First-principles data

revPBE run on calcite-type scandium orthoborate finished: m_h* (harmonic average over directions) = 1.775 m_e
PET-OMat-S+D3(BJ) (machine-learned potential) run on Ga3Al2Sb5 in #160 finished: volume = 28.9 Å3/atom